DFT results

orthorhombic Pd$_{33}$Se$_4$ (Cmmm) by r2SCAN+rVV10 => density 10.42 g/cm3, ΔE vs. competing phases 53 meV atom⁻¹, atomization energy per atom 4.30 eV/atom, total DOS at the Fermi energy 1.16 per eV per atom
hexagonal VRu$_2$Os$_3$ (P$\bar{6}$2m) by r²SCAN => calculated band gap 0.0 eV
CoAl (Imma), (015) surface by r²SCAN => work function Φ 4.2 eV
parkerite (Ni$_3$Bi$_2$S$_2$) by r2SCAN+rVV10 => elastic shear modulus 21 GPa, Young's modulus 58 GPa
triclinic Bi$_2$HgO$_4$ (P$\bar{1}$) by HSE06 => calculated minimum vertical gap between the valence and conduction bands 3.43 eV
monoclinic CuAlSiTe$_4$ (Pc) by HSE06 => calculated minimum vertical gap between the valence and conduction bands 1.35 eV
orthorhombic Mg$_2$Ag$_3$Ga(001) slab (Cmmm) by r²SCAN => surface energy γ 0.8 J m-2
triclinic Ca$_7$Y$_5$Os$_4$O$_{24}$ (P1), species: O2 by r²SCAN => O$_2$ release energy 3.88 eV per molecule, first-step weight loss due to O$_2$ release 1.7 %